Computed values

* SbTiO₃ (space group R3m, No. 160): LAK net magnetization 0.20 μ_B/atom
* YTiCo₁₁ (space group Imm2, No. 44): DFT-PBE net magnetization 1.15 μ_B/atom [experiment: YTiCo11 (ThMn12 type, I4/mmm): saturation moment per atom 0.9946 μB (293 K)]